Simulation summary

Compound & Space group & System & Functional & Computed minimum direct band gap [eV] & expt. \\
\hline
BAlAs2 & Pmm2, No. 25 & (001) biaxial strain, ε = +1.5% & DFT-r2SCAN & 0.577 & - \\
CdThF6 & Fm-3m, No. 225 & with the lattice vectors of CaThF6 & HISS & 9.190 & - \\
MgNa2SnSSe3 & Cm, No. 8 & with the lattice vectors of MgAg2SnSSe3 & BEEF-vdW & 1.349 & - \\
Na2LaScSeS3 & Pm & -1% biaxial strain in the (010) plane & WC & 1.743 & - \\
ordered Hf0.25Zr0.75Br2 & R3m, No. 160 & - & DD-PBE0 & 1.166 & - \\
Mg2Al2S3Te2 & P-3m1 & at 1.5 GPa & r2SCAN+D3(BJ) & 3.230 & - \\
t-ZrO2 & - & +2% axial strain along [001] at fixed cross-section & HSE12 & 6.344 & ZrO2 (tetragonal, P42/nmc): smallest direct gap = 5.87 eV (film, nanostructure, 5 nm layers in Al2O3 nanolaminate, Al2O3 absorption subtracted, optical transmission and reflection) \\
GaAl4N5 & Imm2 & +0.5% uniaxial strain along [100] & r2SCANh & 4.484 & - \\